First-principles data

At the r2SCAN level, RbTaSi3O9 in No. 188 shows an effective electron mass in the c direction of 1.2 m0.
At the r2SCAN level, double perovskite Ca2InTaO6 shows an elastic modulus c46 of -1.4 GPa.
At the r2SCAN level, Ca3Ni8Sn in R3m shows a per-atom electron population of the occupied Ni(3d) states of 9.0, a nickel 3d band centre (filled states only, Fermi level at zero) of -1.73 eV, a per-atom electron population of the occupied Sn(5s) states of 1.6, a tin 5s band centre (filled states only, Fermi level at zero) of -8.03 eV, a per-atom electron population of the occupied Sn(5p) states of 3.1 and a tin 5p band centre (filled states only, Fermi level at zero) of -3.88 eV.
At the r2SCAN level, WNiRh2 in No. 139 shows an electric field gradient Vzz at Rh of 1.44 ×10²¹ V/m² and an EFG asymmetry parameter η at the Rh site of 0.00.
According to HSE06, RbTl2In3F12 in R-3m has a theoretical smallest direct gap of 5.28 eV, a theoretical electronic band gap Eg with SOC included of 5.15 eV and a theoretical minimum direct band gap with spin-orbit coupling of 5.24 eV.
According to r2SCAN, Ca2MgZn2 in No. 71 has a (ρλ)_max (worst transport axis) of 21.2 ×10⁻¹⁶ Ω m².
At the r2SCAN level, Ce3NiSiS7 in P63 shows an average volume per atom of 22 Å³/atom.
According to r²SCAN+rVV10 shifted to the HSE06 gap, KLi2LaSb2 in No. 164 has a theoretical absorption onset energy minus bandgap of 0.60 eV, a direct absorption onset at α = 10 μm⁻¹ of 1.77 eV, an optical absorption coefficient for vertical transitions at a wavelength of 589 nm of 35 per μm and an ideal solar cell efficiency for a 0.5 μm thick absorber with direct absorption only of 16.2 %.